Within PBEsol+U, ZnAlPSe [#160] is found to have a lowest q = 0 optical phonon frequency ν_opt (minus sign if imaginary) of 76.83 cm-1.
CdPbSSe [#160] was studied in PBEsol, where its lowest q = 0 optical phonon frequency ν_opt (minus sign if imaginary) equals 64.73 cm-1.